First-principles data

interstitial O near the interface of amorphous HfO2 on amorphous In2O3, 1.0 Å into the amorphous In2O3 from interface 1, bonded to 1 Hf + 2 In at charge +2, bonded to 2 Hf + 2 In at charge -2
functional: HISS
remark: one site in one model; a metastable level in HSE06; the defect moves or rebonds away from this site; not converged with the cell's size; its depth differs with its charge; the same calculation in HSE06 missed its lab check
E(-1/-2) − EV, with EV of amorphous In₂O₃: 1.68 eV